| compound | system | method | remark | result |
|---|---|---|---|---|
| (0001)-oriented 4H-SiC whose topmost Si atoms each carry one chemisorbed H | reaction Si-H* + MoOCl4 → Si-(MoOCl4·H)*, supercell area of 0.98 nm² | HSE06-D3(BJ)//r2SCAN+rVV10 | r2SCAN+rVV10 missed its lab check on barriers; on the hexagonally stacked one of this polytype's two terraces | saddle-point energy relative to the isolated reactants 0.87 eV |
| clean Cu(111) surface | reaction Ru(tmm)(CO)3 → Ru(tmm)(CO)2* + CO* (Ru(tmm)(CO)3 = tricarbonyl(trimethylenemethane)ruthenium) at a full inhibitor layer of 1-octanethiol (bound by OctSH → C8H17S* + ½ H2; 6.1 per nm²), less one molecule per cell,, supercell area of 1.48 nm² | rev-vdW-DF2//r2SCAN+rVV10 | not checked against measurements; a higher saddle may lie on the way; an unconfirmed saddle; the inhibitors move aside, over an unknown barrier | saddle-point energy relative to the isolated reactants 2.95 eV; barrier height measured from the adsorbed state 3.45 eV; transition-state destabilization by the inhibitor (positive if raised), inhibited minus uninhibited surface at their respective best sites 3.01 eV |
| amorphous HfO₂ with 6.7 OH/nm² | reaction [C5H9O2]* + HfCp(NMe2)3 → NMe2* + [C5H9O2]Hf(C5H5)(NMe2)2* (HfCp(NMe2)3 = (cyclopentadienyl)tris(dimethylamido)hafnium) at a full inhibitor layer of pivalic acid (bound by tBuCOOH + OH* → C5H9O2* + H2O; 3.3 per nm²), less one molecule per cell,, supercell area of 1.19 nm² | HSE06-D3(BJ)//r2SCAN+rVV10 | not checked against measurements; an unconfirmed saddle; one patch of a glass that a learned potential made | saddle-point energy relative to the isolated reactants 0.85 eV; barrier height measured from the adsorbed state 2.01 eV |
| amorphous SiO₂ with 4.1 OH/nm² | reaction [C2F3O2]* + Ru(tmm)(CO)3 → [C2F3O2]Ru(tmm)(CO)2* + CO (Ru(tmm)(CO)3 = tricarbonyl(trimethylenemethane)ruthenium) at a full inhibitor layer of CF3COOH (bound by CF3COOH + OH* → C2O2F3* + H2O; 3.4 per nm²), less one molecule per cell,, supercell area of 1.45 nm² | r2SCAN+rVV10 | not checked against measurements; an unconfirmed saddle; one patch of a glass that a learned potential made; the slab has a lower form | saddle-point energy relative to the isolated reactants 1.19 eV; barrier height measured from the adsorbed state 1.85 eV |
| clean W(110) surface | reaction Mo(CO)6 → Mo(CO)5* + CO* at a full inhibitor layer of benzotriazole (bound by benzotriazole → C6H5N3*; 2.0 per nm²), supercell area of 1.48 nm² | r2SCAN+rVV10 | not checked against measurements; from a constrained structure, not a true saddle | saddle-point energy relative to the isolated reactants -1.18 eV; transition-state destabilization by the inhibitor (positive if raised), inhibited minus uninhibited surface at their respective best sites 4.42 eV |
| amorphous Si3N4 with 4.3 NH2 and 4.3 NH per nm² | reaction [C2H2N3]* + Hf(NMe2)4 → NMe2* + [C2H2N3]Hf(NMe2)3 (Hf(NMe2)4 = tetrakis(dimethylamido)hafnium) at a full inhibitor layer of 1,2,4-triazole (bound by triazole + NH2* → C2H2N3* + NH3; 3.4 per nm²), 1.16 nm² cell | rev-vdW-DF2//r2SCAN+rVV10 | not checked against measurements; its edge-sharing tetrahedra may be unusually reactive; one patch of a glass that a learned potential made; the slab has a lower form | saddle-point energy relative to the isolated reactants 0.81 eV; barrier height measured from the adsorbed state 1.82 eV; adsorbed-product state energy with respect to the isolated reactants -1.69 eV; energy of the separated products relative to the separated reactants -0.86 eV |
| Al₂O₃ in the amorphous state | reaction Al-O + H2O → Al-OH + H-O of one molecule with one Al-O bond, for cleavage of one 1.72 Å bond selected for a low transition-state energy, where the attacked Al has 4 O neighbors and the departing O has 3 Al neighbors, with angles of 127° and 148° to the bond at that O | rev-vdW-DF2 on r2SCAN+rVV10 geometries | barely checked against measurements; a learned potential made the glass; other bonds change too; probably about 0.2 eV too low, to judge by coupled cluster on molecules; the search is unsure in glasses with a metal; the attacked bond doesn't fully break; includes a lasting rearrangement of the glass; a higher saddle may lie on the way | barrier height ΔE‡ relative to the infinitely separated molecule and glass -0.15 eV |
| clean Ru(0001) surface | reaction HfCp(NMe2)3 → C11H22HfN3* + H* (by C-H scission; HfCp(NMe2)3 = (cyclopentadienyl)tris(dimethylamido)hafnium) at a full inhibitor layer of trimethylamine (bound by NMe3 → C3H8N* + ½ H2; 3.2 per nm²), supercell area of 1.57 nm² | r2SCAN+rVV10 | not checked against measurements; an unconfirmed saddle; the inhibitors move aside, over an unknown barrier | saddle-point energy relative to the isolated reactants 0.58 eV; barrier height measured from the adsorbed state 1.46 eV; transition-state destabilization by the inhibitor (positive if raised), inhibited minus uninhibited surface at their respective best sites 3.63 eV |
| clean Mo(110) surface | reaction Si(OH)(OtBu)3 → C12H27O4Si* + H* (by O-H scission; Si(OH)(OtBu)3 = tris(tert-butoxy)(hydroxy)silane), supercell area of 1.12 nm² | rev-vdW-DF2//r2SCAN+rVV10 | r2SCAN+rVV10 missed its lab check on barriers; crowded by its periodic images | saddle-point energy relative to the isolated reactants -1.29 eV |
| clean TiN(100) surface | reaction [C2H3O2]* + Ru(tmm)(CO)3 → [C2H3O2]Ru(tmm)(CO)2* + CO (Ru(tmm)(CO)3 = tricarbonyl(trimethylenemethane)ruthenium) at a full inhibitor layer of acetic acid (bound by AcOH → C2H3O2* + ½ H2; 5.6 per nm²), less one molecule per cell,, supercell area of 1.78 nm² | rev-vdW-DF2//r2SCAN+rVV10 | not checked against measurements; from a constrained structure, not a true saddle; other bonds change too; the true top may be higher | saddle-point energy relative to the isolated reactants 1.27 eV; barrier height measured from the adsorbed state 2.05 eV |